| formula | space group | system | method | remark | result |
|---|---|---|---|---|---|
| TiZr$_2$N$_3$ | P$\bar{3}$m1, #164 | - | DFT (LDA) | - | calculated electronic band gap 0.00 eV |
| GeSi4 | Cm | neutral Cu interstitial, 30-atom cell, Si-rich | PET-MAD-S 1.6 (machine-learned potential) | - | energy of formation 1.70 eV |
| B$_2$AsSb | R3m, #160 | neutral B interstitial, 28-atom cell | DFT (PBE) | - | maximum host-atom displacement 0.832 Å |
| Cr$_3$InO$_4$Cl$_4$ | Pmm2, #25 | - | LDA+U | - | magnetization M 0.75 μ_B/atom |
| CuScS$_2$ | P3m1, #156 | neutral S vacancy (3-fold site), 36-atom cell | DFT (PBE) | - | mean radial displacement of the defect's first coordination shell (positive outward) -0.660 Å; maximum host-atom displacement 0.689 Å |
| orthorhombic calcium fluoride | - | (010) slab, 5.3 Å film | DFT (PBEsol) | - | mean nearest-neighbour distance 2.197 Å; separation of the film's two opposite outermost atomic planes 4.989 Å; shortest interatomic distance 2.142 Å |
| SnSTe | P3m1 | sheet, 2 layers | rev-vdW-DF2 | - | density of states within about 0.2 eV of the Fermi energy 0.410 states/eV per atom |
| TiGeCSi | P3m1 | (11-20) surface, 5.4 Å film | DFT (PBE) | doubtful: it includes the strain energy of another functional's geometry | surface energy γ 1.10 J/m2 |
| Cs$_2$HF | R$\bar{3}$m, #166 | (11$\bar{2}$0) slab, 6.6 Å film | PBEsol+D3(BJ) | - | VBM depth below vacuum 3.13 eV |
| Mg3SSeTe | Imm2, No. 44 | (100) face, slab thickness = 10.7 Å | hybrid DFT (HSE06) | - | calculated electronic band gap 2.95 eV |
| Ru$_3$Mo | P6$_3$/mmc, #194 | - | r²SCAN+D3(BJ)-ATM | - | density of states within about 0.4 eV of the Fermi energy 0.939 states/eV per atom |
| ordered GaTe$_{0.5}$Se$_{0.5}$ | - | 2D form | DFT (r2SCAN) | - | cell length a 3.933 Å; mean nearest-neighbour distance 2.504 Å; vertical distance between the top and bottom atoms 4.846 Å; average nearest-neighbor distance around Se (CN = 3) 2.517 Å |
| ordered Mg$_{0.5}$Cd$_{0.5}$S | P3m1, #156 | (11$\bar{2}$0) slab, 8.2 Å film | PW91 | - | electron affinity χ 3.96 eV |
| BiZnHgBr | P3m1, #156 | (11$\bar{2}$0) slab, 7.0 Å film | DFT (PBEsol) | - | VBM depth below vacuum 4.74 eV |
| zinc-blende InAs | F-43m | Si substituting for As, 1 in 16 | SevenNet-0 (machine-learned potential) | - | substitution energy 0.88 eV |
| Ni2CuAu5 | P2/m | - | EAM (force field) | - | aggregate shear-wave velocity V$_S$ 1.493 km/s; Debye temperature derived from elastic moduli 203.5 K |
| Sn$_2$ZrSe$_6$ | C2/m, #12 | - | rev-vdW-DF2 | - | V/N 26.2 Å³/atom |
| ordered WS$_{1.75}$Te$_{0.25}$ | Cm, #8 | - | PET-MAD-S 1.6+D3(BJ) (machine-learned potential) | - | B$_0$ 53 GPa |
| Mo2SSe3 | P2/m | sheet, 1 layer | HSE06@PBE | doubtful | electron affinity χ 3.72 eV |
| In$_2$AgKS$_4$ | I$\bar{4}$, #82 | - | DFT (PBE) | - | cell length a 6.527 Å; c lattice constant 10.52 Å |
| CoMn | P$\bar{6}$m2, #187 | (11$\bar{2}$0) slab, 6.1 Å film | DFT (r2SCAN) | doubtful | surface energy γ 3.71 J/m2 |
| cobalt aluminide (CoAl) | R$\bar{3}$m, #166 | neutral Al vacancy, 32-atom cell, Co-rich | DFT (PBEsol) | - | energy of formation 1.52 eV |
| ordered Ge$_{0.5}$SiSn$_{0.5}$C | P3m1, #156 | (11$\bar{2}$0) slab, 5.2 Å film | DFT (PBEsol) | - | surface energy γ 1.10 J/m2 |
| Bi$_3$Sn$_3$Th$_2$ | R$\bar{3}$m, #166 | Pb substitutional on Sn, 1 in 12 | DFT (r2SCAN) | - | substitution energy 0.04 eV |